With PET-OMat-S (machine-learned potential), we obtain for Hf2VMoN2 (Amm2) a lowest optical phonon at the zone centre (negative if imaginary) of 68.74 cm⁻¹.
With HSE06+D3, we obtain for C₂H₆Zn (P2₁/c, no. 14) (at 6 GPa) a lowest optical phonon at the zone centre (negative if imaginary) of 73.92 cm⁻¹.
With rVV10, we obtain for HfSnSe₂Te₂ (Cm, no. 8) a lowest optical phonon at the zone centre (negative if imaginary) of 32.06 cm⁻¹.
With MACE-MPA-0 (machine-learned potential), we obtain for Nb₂Cr₃Mo₄ (P3̄m1, no. 164) a lowest optical phonon at the zone centre (negative if imaginary) of 128.1 cm⁻¹.